Computed values

When the (221) surface of Ba6Sb3O (space group Cmc21) is calculated with r2SCAN+rVV10, the surface energy per unit area is 0.44 J/m2.
We ran r2SCAN+rVV10 on Ca4Ta6O19 (space group I23) and found that its ΔHf is -3.23 eV per atom.
We ran r2SCAN+rVV10 on RbCu2TaSe4 (space group Ama2) (remark: without LO-TO splitting) and found that its highest-frequency Γ mode without LO–TO splitting is 292 1/cm.
We ran r2SCAN on L12 ScIn3 and found that its r2SCAN resistivity of a square wire of width 8 nm at 300 K, including any spin-orbit correction is 30.7 uOhm cm, its Drude momentum relaxation time of electrons at 300 K in r2SCAN, with any spin-orbit coupling correction included is 8.2 fs, its ρph(77 K) from Ziman's resistivity formula is 2.76 uOhm cm, its plasma frequency (r2SCAN, with any SOC correction) is 6.27 eV, its phonon-limited TCR at 300 K (r2SCAN, including any SOC correction) is 0.352 % per K and its resistivity anisotropy ρ_max/ρ_min (r2SCAN, with any spin-orbit correction) is 1.00.